Simulation summary

| compound | symmetry | system | theory | result |
|---|---|---|---|---|
| Nb4Hf | No. 166 | - | HSE12 | theoretical band gap 0.00 eV |
| AuCaBa2 | No. 123 | - | HSE06 | C13 11.52 GPa; C33 30.09 GPa; C44 10.02 GPa; VRH Poisson's ratio 0.269; polycrystalline longitudinal sound velocity 2.559 km/s; transverse elastic wave velocity in the polycrystal 1.440 km/s |
| Pb2SiGe3 | No. 44 | - | LDA | electronic density of states near the Fermi level (within about 0.2 eV) 0.240 states/eV per atom |
| MgLi2GeTe4 | No. 82 | (001)-plane biaxial strain: -1% | CHGNet 0.3.0 (machine-learned potential) | E_strain 0.223 meV/atom; average in-plane stress (tensile positive) -0.108 GPa |
| ZrMgNa2Se4 | No. 10 | (010)-plane biaxial strain: +1%, cell clamped out of plane | r²SCAN | lowest zone-center optical phonon frequency (negative if imaginary) 59.19 cm-1 |
| In5P4As | No. 119 | - | GFN1-xTB (tight binding) | VRH shear modulus G 22.38 GPa; aggregate Young's modulus Y (VRH) 60.18 GPa; C11 100.1 GPa; C12 39.63 GPa; C13 53.97 GPa; C33 85.44 GPa |
| LaYIn2S6 | Pmn21 | - | r2SCAN+SOC | volume per atom 22.9 A^3/atom |
| AgC2N3 | No. 62 | uniaxially strained by -3% along [001] | HSE06 | theoretical minimum vertical band gap 5.214 eV |